Calculated properties

When Ga₅InSb₇Sc (R3m, #160) is calculated with HSE06, the formation energy is -0.3 eV per atom. When Cd₂HgMg₂S₅ (I4̄m2, #119) (at 1.5 GPa) is calculated with r²SCAN, the calculated smallest direct gap is 1.616 eV. We ran PBEsol on CMo₂Si₂Sr (P4/mmm, #123) and found that its volume is 16 Å³ per atom. When N₄RuTiW₂ (Pmm2, #25) (on the lattice of TiNbW2N4) is calculated with rSCAN, the density of states within about 0.2 eV of the Fermi level is 0.500 states/eV per atom. When Cr2Mn (Cmcm) is calculated with r²SCAN (remark: without LO-TO splitting), the highest zone-center phonon is 335 cm⁻¹. When Mo₃S₅Se₃Ti (P3m1, #156) is calculated with r2SCAN+rVV10, the formation energy is -0.9 eV per atom. When A15 trimolybdenum silicide is calculated with PET-OMAD-S (machine-learned potential), the shear modulus (Hill average) is 136.8 GPa, the Young's modulus (Hill average) is 346.5 GPa, the elastic constant C11 is 486.6 GPa, the elastic constant C12 is 128.4 GPa, the elastic constant C44 is 114.1 GPa and the Poisson's ratio (Hill average) is 0.267. Measurements on Mo3Si (Pm-3n) find a Young's modulus of 294.2 GPa (293 K), a C11 of 505 GPa (single crystal, nanoindentation) and a C44 of 130 GPa (single crystal, nanoindentation). We ran HSE06 on GdCo2Ge2 (I4/mmm) (remark: not the ground state; doubtful: the cell isn't fully relaxed) and found that its density of states within about 0.2 eV of the Fermi level is 0.253 states/eV per atom, its spin polarisation near the Fermi level is -0.80 % and its largest spin moment on one atom is 7.046 μB. When Ca3As2P (P-62m) (-0.75% uniaxial strain along [0001]) is calculated with HSE06, the calculated smallest direct gap is 1.578 eV, the energy relative to the unstrained cell is 0.443 meV/atom and the uniaxial stress, positive in tension is -0.747 GPa. We ran HSE06+D3(BJ) on Bi₂S₂Se (R3̄m, #166) (+0.8% uniaxial strain along [1-100]) and found that its calculated smallest direct gap is 1.186 eV, its energy relative to the unstrained cell is 0.363 meV/atom and its uniaxial stress, positive in tension is 0.571 GPa. When CaGe₂PdRh (I4̄m2, #119) is calculated with LAK, the volume is 19 Å³ per atom. When IrLiSiZr (F4̄3m, #216) is calculated with WC, the electron effective mass is 0.44 electron masses.